Calculated properties

optB86b-vdW gives a bilayer of α-In2Se3-type Al2Se3 (fourfold side down) on α-In2Se3-type Al2Se3 (fourfold side up) in AcBbA AbBcA stacking (sites lettered from the bottom, anions in capitals) (remark: not checked against measurements; sensitive to the choice of valence shells) an E_rel w.r.t. AcBbA BcCaB stacking of 69.61 meV per unit cell and an interlayer distance between facing atomic planes of 3.891 angstrom.